Simulation summary

- wide sample 8 of the Si/amorphous Ti0.50Si0.50 junction with Si replaced by S at site 15 of the film (coordination shell of 6 Ti and 2 Si): DFT (r2SCAN) volume added by the dopant 3.59 Å³, energy left once the dopant is taken out 0.0025 eV, volume change left once the dopant is taken out, in size 0.070 Å³
- P for Si in plane 5 (site 3, with 1 Ge and 3 Si as neighbours) at a contact of amorphous Ti0.50(Si,Ge)0.50 on Si0.5Ge0.5, wide sample 3: DFT (r2SCAN) volume added by the dopant -0.142 Å³, energy left once the dopant is taken out -0.00062 eV, volume change left once the dopant is taken out, in size 0.25 Å³